Within r²SCAN, trigonal Hg<sub>3</sub>Se<sub>4</sub>Te<sub>2</sub>Zn<sub>3</sub> (space group No. 156) (-4.5% [0001] uniaxial strain, lateral dimensions fixed) is found to have a mean distance to the closest neighbouring atom of 2.509 Å, a minimum first-shell distance around Te of 2.599 Å and a maximum first-shell Te–neighbour separation r<sub>max</sub> of 2.754 Å.

trigonal Al<sub>6</sub>IrRhTa<sub>4</sub> (space group No. 164) was studied in PBEsol, where its E<sub>form</sub> equals -0.6 eV atom⁻¹.